{"compound": "gaseous WBr2", "system": "name: tungsten dibromide", "method": "ωB97M-V//ωB97X-D3(BJ)", "remark": "not checked against measurements; a ground state's spin is unsure", "adiabatic EA [eV]": 2.00, "vertical detachment energy of the anion [eV]": 2.22}
{"compound": "gaseous TeF4", "system": "name: tellurium tetrafluoride", "method": "CCSD(T)//ωB97X-D3(BJ)", "adiabatic EA [eV]": 1.85}
{"compound": "gaseous MoOBr", "system": "name: bromooxomolybdenum", "method": "ωB97M-V//ωB97X-D3(BJ)", "remark": "not checked against measurements; a ground state's spin is unsure", "adiabatic EA [eV]": 1.56, "vertical detachment energy of the anion [eV]": 1.59}
{"compound": "gaseous AlMe(PH3)", "system": "name: methyl(phosphine)aluminium", "method": "B2GP-PLYP-D3(BJ)//ωB97X-D3(BJ)", "remark": "not checked against measurements; more diffuse functions might bind the anion more; the ion is at best metastable", "adiabatic EA [eV]": 0.01, "vertical detachment energy of the anion [eV]": 0.24}
{"compound": "gaseous BCl3(NMe3)", "system": "name: trichloro(trimethylamine)boron", "method": "ωB97M-V//ωB97X-D3(BJ)", "remark": "not checked against measurements; the ion is at best metastable; a dipole-bound anion wouldn't show in this basis", "AEA to a weakly bound anionic complex of fragments [eV]": -0.71}
{"compound": "gaseous IrBr", "system": "name: iridium monobromide", "method": "PBE0-D3(BJ)//ωB97X-D3(BJ)", "remark": "not checked against measurements; includes a large, rough spin-orbit shift; a ground state's spin is unsure", "adiabatic EA [eV]": 1.92, "vertical detachment energy of the anion [eV]": 2.10}
{"compound": "gaseous CHFCl", "system": "name: chlorofluoromethyl radical", "method": "PBE0-D3(BJ)//ωB97X-D3(BJ)", "remark": "this method's mean absolute error is over its lab check's limit", "adiabatic EA [eV]": 0.92}
{"compound": "gaseous SiHCl2I", "system": "name: dichloroiodosilane", "method": "PBE0-D3(BJ)//ωB97X-D3(BJ)", "remark": "not checked against measurements", "adiabatic EA [eV]": 1.05, "vertical detachment energy of the anion [eV]": 2.68}
{"compound": "gaseous MoO2Me", "system": "name: methyldioxomolybdenum", "method": "r2SCAN-D4//ωB97X-D3(BJ)", "remark": "not checked against measurements; a ground state's spin is unsure", "adiabatic EA [eV]": 1.73, "vertical detachment energy of the anion [eV]": 2.34}
{"compound": "gaseous InMe3(NHMe2)", "system": "name: (dimethylamine)trimethylindium", "method": "B2GP-PLYP-D3(BJ)//ωB97X-D3(BJ)", "remark": "not checked against measurements; the ion is at best metastable; a dipole-bound anion wouldn't show in this basis", "AEA to a weakly bound anionic complex of fragments [eV]": -0.40}
{"compound": "gaseous AsCl2", "system": "name: arsenic dichloride", "method": "B2GP-PLYP-D3(BJ)//ωB97X-D3(BJ)", "remark": "not checked against measurements; a ground state's spin is unsure", "adiabatic EA [eV]": 1.70, "vertical detachment energy of the anion [eV]": 1.84}
{"compound": "gaseous LaO", "system": "name: lanthanum monoxide", "method": "CCSD(T)//ωB97X-D3(BJ)", "remark": "not checked against measurements; the ion may have a lower form", "adiabatic EA [eV]": 1.02, "vertical detachment energy of the anion [eV]": 1.10}